DFT results

Calculations on a complex of a W-for-Hf substitution and interstitial H in ordered Hf0.5Zr0.5O2 in Pc, no. 7 (polar orthorhombic phase, Hf and Zr in alternate (001) planes, charge -1, spin 1, about C1 symmetry, nucleus: Zr with 7 O at 2.04 to 2.26 Å, 3.41 Å from the atom with the most spin) with PBEsol on HSE06 geometries (remark: not checked against measurements) yield a ⁹¹Zr nuclear quadrupole coupling constant (NQCC) of 22.5 MHz.

Calculations on a complex of a F-for-O substitution and a N-for-O substitution in monoclinic ZrO2 in P2_1/c, no. 14 (charge +1, spin 1/2, on the O site with 3 Zr at a mean 2.09 Å and the O site with 3 Zr at a mean 2.09 Å, about C1 symmetry, nucleus: Zr with 5 O at 2.05 to 2.22 Å, 1 N at 2.13 Å and 1 F at 2.35 Å, 2.13 Å from the atom with the most spin) with PBEsol on HSE06 geometries (remark: this charge is never the stable one; the sign means little, as η is near 1) yield a ⁹¹Zr nuclear quadrupole coupling constant (NQCC) of -40.5 MHz.